Computed values

Q: What does DFT-HSE06 give for orthorhombic SnGe7O16 [Pmmm]?
A: The enthalpy of formation is -1.66 eV atom⁻¹.

Task: estimate the r²SCAN+rVV10 result for orthorhombic LiGe2Te3 [Pnma].
Answer: volume 26.8 Å3/atom

Task: estimate the DFT-r2SCAN result for orthorhombic Ti6Ge5 [Ibam].
Answer: net magnetic moment μ 0.00 μ_B/atom

Task: estimate the DFT-r2SCAN result for the neutral O vacancy in trigonal AlRu2O6 [P321].
Answer: change in net magnetic moment per vacancy 1.12 Bohr magnetons

Q: What does DFT-r2SCAN give for orthorhombic Sr5CaAl2O8F2 [Fmm2]?
A: The volume is 13.8 Å3/atom.

Task: estimate the DFT-HSE06 result for Ag2HgGeSe2S2 [C2].
Answer: calculated minimum vertical gap between the valence and conduction bands 1.08 eV

Task: estimate the r²SCAN+rVV10, against HSE06's band edges result for N at an interstitial site in monoclinic BiSb7Te12 [C2/m].
Answer: deepest defect level measured from the nearest band edge 0.12 eV

Task: estimate the DFT-PBEsol result for orthorhombic La3Ni2Sn3 [Cmcm].
Answer: γ (most stable face and termination) 0.73 J m-2

Q: What does DFT-r2SCAN give for a tetragonal TiMo2B2(100) slab [P4/mbm]?
A: The work function φ is 4.21 eV.

Q: What does r²SCAN+rVV10 give for tetragonal Na2MgBr4 [I4/mmm]?
A: The theoretical density is 3.20 g/cm³, the energy above the convex hull of competing phases is 148 meV atom⁻¹ and the cohesive energy is 3.04 eV atom⁻¹.

Q: What does r²SCAN+D4 give for monoclinic Nb2Se2S [P2_1/m]?
A: The enthalpy of formation is -1.13 eV atom⁻¹.

Q: What does RPBE give for a tetragonal TiRh8(301) slab [I4/mmm] (remark: on (301), next to Rh)?
A: The dissociative adsorption barrier of gas-phase CH4 (RPBE) is 0.936 eV and the CH4 dissociation TS energy (RPBE) is 0.94 eV.

Q: What does DFT-r2SCAN give for rhombohedral NbW4 [R-3m]?
A: The net magnetic moment μ is 0.00 μ_B/atom.

Q: What does r²SCAN+rVV10 give for the (100) surface of Sr2NbMoO6 [C2/m]?
A: The surface energy is 1.54 J m-2.

Task: estimate the DFT-r2SCAN result for monoclinic Cr3Ni7 [C2/m].
Answer: shear modulus μ 100 GPa and Young's modulus (Y) 254 GPa

Task: estimate the r²SCAN+rVV10 result for rhombohedral LiDySe2 [R-3m] (remark: 4f moments left out).
Answer: net magnetic moment μ 0.00 μ_B/atom